DFT results

With r2SCAN+U, we obtain for SrNi(SO4)2 [R-3] a formation energy of -2.0 eV/atom. With r²SCAN, we obtain for Rh<sub>3</sub>S<sub>4</sub> [No. 227] an electrons per atom (filled shells, Rh 4d) of 7.9, a band centre from the Fermi level (filled shells, Rh 4d) of -2.98 eV, an electrons per atom (filled shells, S 3p) of 4.3 and a band centre from the Fermi level (filled shells, S 3p) of -4.63 eV. With HSE06, we obtain for Na<sub>4</sub>PdTi<sub>3</sub>S<sub>8</sub> [No. 6] a sizes of the largest moments within atomic spheres (Pd) of 0.94 μB, a sizes of the largest moments within atomic spheres (Ti) of 0.75 μB and a sizes of the largest moments within atomic spheres (S) of 0.11 μB. With r2SCAN+rVV10, we obtain for La4Cu3Bi8 [P-4m2] a volume of 28 Å³/atom. Calculations on Cu<sub>5</sub>Au<sub>6</sub>Al [No. 10] with r²SCAN yield a mean interband ε2 from 800 to 2500 nm of 27. With r2SCAN+rVV10 shifted to the HSE06 gap, we obtain for ordered Cs<sub>2</sub>Te<sub>0.5</sub>S<sub>0.5</sub> [No. 123] a refractive index at long wavelengths of 1.90, an electronic permittivity of 3.60, a refractive index at 589 nm of 2.00, a birefringence at long wavelengths of 0.013, a birefringence at 589 nm of 0.018 and an onset of direct absorption at 1 per μm of 3.22 eV. With r²SCAN, we obtain for La<sub>4</sub>PdZn<sub>3</sub> [No. 123] a plasma frequency of 3.51 eV, a rms Fermi velocity of 3.73 ×10⁵ m/s, a resistivity times mean free path of 16.8 ×10⁻¹⁶ Ω m², a lowest plasma frequency of 2.62 eV, a highest plasma frequency of 3.87 eV and a resistivity times mean free path along best axis of 14.1 ×10⁻¹⁶ Ω m². With r2SCAN+rVV10, we obtain for La<sub>2</sub>ZnSb<sub>4</sub> [No. 115] a field gradient Vzz (La) of -5.02 ×10²¹ V/m², a field gradient's asymmetry (La) of 0.81, a quadrupole coupling size (La) of 25.0 MHz, a highest NQR line (La) of 4.99 MHz, a field gradient Vzz (Zn) of 1.12 ×10²¹ V/m² and a field gradient's asymmetry (Zn) of 0.00. With r²SCAN, we obtain for LiAm(CO<sub>3</sub>)<sub>2</sub> [No. 15] a site moments (Am) of 5.60 μB. With r²SCAN, we obtain for Sc6Ge2SeS3 [C2/m] a shear modulus of 61.0 GPa, a Young's modulus of 149 GPa, a Poisson ratio of 0.22, a density of 4.23 g/cm³, a hydrostatic bulk modulus of 89.9 GPa and a universal anisotropy index of 0.37. With r2SCAN+U, we obtain for LiNiIrF<sub>6</sub> [No. 102] an energy above hull of 19 meV/atom, a density of 6.15 g/cm³ and a formation energy with spin-orbit coupling of -2.203 eV/atom. With r²SCAN, we obtain for ZnTi<sub>4</sub>N<sub>3</sub> [No. 194] a reflectance (450 nm) of 57 %, a reflectance (550 nm) of 61 %, a reflectance (633 nm) of 60 % and a reflectance (650 nm) of 60 %. Calculations on La7Mg3Rh2 [Cm] with r²SCAN yield a mean Bader charge (La) of 0.72 e, a mean Bader charge (Mg) of -0.40 e and a mean Bader charge (Rh) of -1.94 e. With r²SCAN, we obtain for SrAgPoF [P4/nmm] a field gradient Vzz (Po) of 33.3 ×10²¹ V/m², a field gradient's asymmetry (Po) of 0.00, a field gradient Vzz (F) of -1.01 ×10²¹ V/m² and a field gradient's asymmetry (F) of 0.00. Calculations on Ba8SrMg2 [C2/m] with r²SCAN yield an electrons per atom (filled shells, Ba 5p) of 6.0 and a band centre from the Fermi level (filled shells, Ba 5p) of -14.65 eV. Calculations on Sn-119 Mossbauer data on CaIn<sub>6</sub>Sn [No. 123] with r²SCAN yield an isomer shift against CaSnO3 or SnO2 (Sn) of 2.89 mm/s, a quadrupole splitting (Sn) of 0.36 mm/s, a field gradient Vzz (Sn) of -4.34 ×10²¹ V/m² and a field gradient's asymmetry (Sn) of 0.00. Calculations on Sc<sub>2</sub>Ir<sub>6</sub>C [No. 225] with r²SCAN yield a reflectance (450 nm) of 59 %, a reflectance (550 nm) of 54 %, a reflectance (633 nm) of 50 % and a reflectance (650 nm) of 49 %. With r²SCAN, we obtain for Sr<sub>3</sub>Ca<sub>2</sub>(PO<sub>4</sub>)<sub>3</sub>F [No. 1] a nearest neighbours (P–O) of 1.54 Å, a nearest neighbours (Ca–F) of 2.31 Å, a nearest neighbours (Ca–O) of 2.35 Å, a nearest neighbours (Sr–F) of 2.38 Å and a nearest neighbours (Sr–O) of 2.46 Å. Calculations on Ca2Si3 [Cmcm] with r²SCAN yield a permittivity at 633 nm (ε1) of -1.6 and a permittivity at 633 nm (ε2) of 5.5. With r²SCAN, we obtain for Hf<sub>2</sub>MnZn [No. 123] a magnetisation of 0.30 T and a spin polarisation at Fermi level of -38 %. Calculations on Ca3PtP2 [Pnma] with r²SCAN yield an electron effective mass of 0.79 m_e. With r²SCAN, we obtain for La<sub>2</sub>CuZn<sub>4</sub>Al<sub>3</sub> [No. 115] an absorption of a small sphere in water (400 to 700 nm) of 16 μm²/μm³ and an absorption of a small sphere in water (700 to 1350 nm) of 6.2 μm²/μm³. With r2SCAN shifted to the HSE06 gap, we obtain for AgInGeS3 [Cmcm] a refractive index at 589 nm (along a) of 3.24, a refractive index at 589 nm (along b) of 3.49 and a refractive index at 589 nm (along c) of 3.68. Calculations on La<sub>2</sub>PoO<sub>2</sub> [No. 139] with r2SCAN shifted to the HSE06 gap + SOC yield a refractive index at 589 nm (across c) of 3.19 and a refractive index at 589 nm (along c) of 2.72.